Simulation summary

Task: estimate the r2SCAN result for Zn substituting for Mg (4-fold site) in Ba₂Mg₃In₄Al (space group C222, orthorhombic) (1 in 9).
Answer: lattice constant a 6.794 Å, length of lattice vector b 6.816 Å, c-axis length 12.28 Å, average of the 4 shortest interatomic distances from the doping site 2.768 Å and per-atom volume change ΔV/V0 -1.047 %

Q: What does PBEsol give for a neutral Ca vacancy in CaCuBi (space group P31m, trigonal) (27-atom cell)?
A: The average DOS within approximately ±0.4 eV of the Fermi level is 0.284 states/eV per atom.

Q: What does rev-vdW-DF2 give for the (100) surface of Pd2Ge3 (space group Pnma) (8.4 Å film)?
A: The electron work function is 4.93 eV.

Q: What does r2SCAN give for Ti substituting for vanadium in Nb₂VO₆ (space group P4₂/mnm, tetragonal) (1 in 4) (remark: not the ground state)?
A: The average DOS within approximately ±0.4 eV of the Fermi level is 0.321 states/eV per atom, the electron spin polarization in an energy window around EF is 50.06 %, the total spin moment per cell is 10.98 Bohr magnetons and the largest single-site spin moment (m_max) is 2.040 Bohr magnetons.

Task: estimate the r2SCAN result for Sc3Ni8In (space group P3m1).
Answer: lattice constant a 4.844 Å and c-axis length 7.909 Å

Task: estimate the r²SCAN+D3(BJ) result for a sheet of ScTaO4 (space group P2/m) (1 layer).
Answer: absorbed-to-incident intensity ratio I_abs/I0 at 589 nm (free-standing film) 0.000 % and absorbed-to-incident intensity ratio I_abs/I0 at 193 nm (free-standing film) 8.780 %

Q: What does SOGGA give for Sc substituting for Ti in YTi2Co3 (space group P4/mmm) (1 in 8)?
A: The average DOS within approximately ±0.4 eV of the Fermi level is 0.871 states/eV per atom, the electron spin polarization in an energy window around EF is 1.52 %, the total spin moment per cell is 6.429 Bohr magnetons and the largest single-site spin moment (m_max) is 0.749 Bohr magnetons.

Q: What does SevenNet-l3i5 (machine-learned potential) give for Li₃Al₂GaS₆ (space group Cm, monoclinic)?
A: The formation energy per atom is -1.09 eV/atom.

Task: estimate the HSE06 result for Ti substituting for V in V (space group Im-3m) (12.5% Ti).
Answer: average DOS within approximately ±0.4 eV of the Fermi level 1.314 states/eV per atom

Task: estimate the HSE06 result for the (110) surface of Si₄C (space group I4₁/amd, tetragonal) (9.9 Å film) (remark: doubtful: it includes the strain energy of another functional's geometry).
Answer: specific surface energy 1.30 J/m2

Q: What does PET-MAD-S 1.6 (machine-learned potential) give for Cu₂Au₂InSb (space group Imm2, orthorhombic)?
A: The V/N is 18.0 Å³/atom.

Task: estimate the r2SCAN result for the (001) surface of CaMgIn (space group Pnma, orthorhombic) (8.7 Å film).
Answer: specific surface energy 0.83 J/m2

Task: estimate the SevenNet-l3i5 (machine-learned potential) result for SrY₂S₃ (space group P-3m1, trigonal) (remark: without LO-TO splitting).
Answer: highest optical phonon frequency at Γ 277 1/cm

Task: estimate the HISS result for YNiAlGa (space group Cmc2₁, orthorhombic).
Answer: average DOS within approximately ±0.4 eV of the Fermi level 0.317 states/eV per atom, Hill-averaged shear modulus GH 62.76 GPa, VRH Young's modulus 155.9 GPa, Poisson's ratio (Voigt–Reuss–Hill average) 0.242, polycrystalline longitudinal elastic wave velocity vl 5.606 km/s and S-wave velocity of the polycrystalline material 3.271 km/s

Task: estimate the HSE06+D3(BJ) result for Ga₁₅Al₉Se₁₂P₂S₁₀ (space group Cm, monoclinic) (close pair).
Answer: computed largest energy gap near the Fermi level 1.368 eV and computed gap between the highest occupied and lowest unoccupied levels 1.368 eV

Q: What does r2SCAN give for WVO₄ (space group P-42₁m, tetragonal)?
A: The lattice constant a is 4.712 Å and the c-axis length is 5.591 Å.

Task: estimate the LDA result for the (11-20) surface of Rh₃Cu (space group R-3m, rhombohedral) (4.0 Å film).
Answer: electron work function 4.53 eV

Q: What does SOGGA give for YGe (space group Pnma)?
A: The average DOS within approximately ±0.4 eV of the Fermi level is 0.495 states/eV per atom.

Q: What does PET-MAD-S 1.6 (machine-learned potential) give for In₄Ag₃AuAs₈ (space group P-1, triclinic) (remark: doubtful: it relaxed to a cell whose proportions differ from the given one's by over 8%)?
A: The V/N is 22.9 Å³/atom.

Q: What does r2SCAN give for the (100) surface of YPt2Cu2 (space group I4/mmm) (7.5 Å film)?
A: The average DOS within approximately ±0.2 eV of the Fermi level is 0.310 states/eV per atom.

Task: estimate the r2SCAN result for Pt substituting for Cu in B2 PdCu (3.12% Pt) (remark: doubtful).
Answer: average DOS within approximately ±0.4 eV of the Fermi level 1.014 states/eV per atom

Q: What does HSE06 give for Ga substituting for Ge (3-fold site) in ZrGe₂N₄ (space group R3m, rhombohedral) (1 in 8) (remark: doubtful: it includes the strain energy of another functional's geometry)?
A: The energy of substitution is 0.97 eV.

Task: estimate the PBEsol result for the (100) surface of Pd₃Ni₇ (space group C2/m, monoclinic) (19.1 Å film).
Answer: magnetic moment per atom 0.59 Bohr magnetons per atom

Task: estimate the vdW-DF2 result for the (11-20) surface of CuAlF₆ (space group R-3, rhombohedral) (4.8 Å film).
Answer: electron affinity (EA) 9.59 eV

Task: estimate the optB88-vdW result for the (11-20) surface of Mg₃Y₂Au₄ (space group P-3m1, trigonal) (9.5 Å film).
Answer: electron work function 3.36 eV

Q: What does HSE06 give for Au substituting for Hg (site 2 of 2) in BeHg₃Te₄ (space group Amm2, orthorhombic) (1 in 12)?
A: The energy of substitution is 0.82 eV.

Task: estimate the HSE12s result for the (101) surface of MgLa₂P₂ (space group P4/mbm, tetragonal) (10.6 Å film) (remark: doubtful: it includes the strain energy of another functional's geometry).
Answer: specific surface energy 1.46 J/m2

Task: estimate the PBEsol result for In substituting for Ge (next to 1 Ge and 3 Si) in SnGeSi₄ (space group P3m1, trigonal) (1 in 6).
Answer: average DOS within approximately ±0.4 eV of the Fermi level 0.106 states/eV per atom

Q: What does rev-vdW-DF2 give for a neutral Pd-on-Sr antisite defect (20-fold site) in SrPd₂Zn (space group C2/m, monoclinic) (36-atom cell)?
A: The average DOS within approximately ±0.4 eV of the Fermi level is 0.318 states/eV per atom.

Q: What does optB86b-vdW give for CdZn₃Se₂Te₂ (space group Amm2, orthorhombic)?
A: The computed largest energy gap near the Fermi level is 0.539 eV and the computed gap between the highest occupied and lowest unoccupied levels is 0.539 eV.

Task: estimate the PBEsol result for AgCdGaTe2Se (space group Cc).
Answer: V/N 29.3 Å³/atom

Q: What does PBEsol give for Ta₂Nb₂Ru (space group I4/mmm, tetragonal)?
A: The average DOS within approximately ±0.2 eV of the Fermi level is 0.611 states/eV per atom, the Hill-averaged shear modulus GH is 83.27 GPa, the VRH Young's modulus is 222.4 GPa, the elastic modulus C11 is 343.5 GPa, the elastic modulus C12 is 184.9 GPa and the elastic modulus C13 is 154.4 GPa.